Compound; System; Functional; Remark; Initial-state contribution to the Zn 1s binding energy shift from the average over Zn atoms in the defect-free film [eV]; Defect-induced initial-state shift in the Zn 1s binding energy of the same atom [eV]
amorphous indium zinc oxide with an atomic In:Zn ratio of 2:1; "Zn atom (neighbours O at 2.04, 2.04, 2.06, 2.25 and 2.30 Å; nearest metal In at 3.01 Å; 2.76 Å from the defect) at interstitial H (charge +1; as a hydroxyl; nearest metals Zn at 2.4 Å, In at 2.7 Å, In at 2.7 Å, Zn at 2.8 Å and In at 2.9 Å)"; r2SCAN; "not checked against measurements; a learned potential made the glass; includes a lasting rearrangement of the glass; without the cell's charged background, about 0.2 eV higher per unit of positive charge; with the core hole its sign may differ"; 0.10; -0.24
amorphous In-Ga-Zn oxide (In:Ga:Zn = 1:1:4); "Zn atom (bonded to 4 O; 3.77 Å from the defect) at an O vacancy holding one H (charge +1; as H on metal; the missing O was bonded to 4 Zn; nearest metals Zn at 1.9 Å, Zn at 2.1 Å, Zn at 2.4 Å, Zn at 2.8 Å and Zn at 2.9 Å)"; r2SCAN; "not checked against measurements; a learned potential made the glass; without the cell's charged background, about 0.2 eV higher per unit of positive charge; with the core hole its sign may differ"; 0.25; -0.03
amorphous 1:1:2 indium-gallium-zinc oxide; "Zn atom (bonded to 4 O; to 3 O without the defect; 3.60 Å from the defect) at interstitial H (charge -1; as H on metal; nearest metals Ga at 1.6 Å, Zn at 2.1 Å, Zn at 3.0 Å, In at 3.2 Å and Zn at 3.3 Å)"; r2SCAN; "not checked against measurements; a learned potential made the glass; usually not the lowest form at this charge; includes a lasting rearrangement of the glass; without the cell's charged background, about 0.2 eV higher per unit of positive charge; with the core hole its sign may differ"; -0.04; -0.51
amorphous InGaZnO4 of low density (4.75 g/cm³); "Zn atom (bonded to 4 O; 3.40 Å from the defect) at an O vacancy holding one H (charge -1; as H on metal; the missing O was bonded to 1 In and 3 Zn; nearest metals Zn at 1.7 Å, In at 2.0 Å, Zn at 2.3 Å, Zn at 3.1 Å and Zn at 3.2 Å)"; r2SCAN; "not checked against measurements; a learned potential made the glass; it may ionize in a larger cell; metals trap two of the electrons, and in HSE06 such forms are almost never as stable as charge +1; without the cell's charged background, about 0.2 eV higher per unit of positive charge; with the core hole its sign may differ"; 0.23; 0.43